First-principles data

With PBE, we obtain for CoCdO3 [C2/c] a magnetic moment of 0.20 Bohr magnetons per atom.

Calculations on ordered Sn0.4Si0.6 [R-3m, no. 166] with PBE yield a V/N of 26.5 Å3/atom.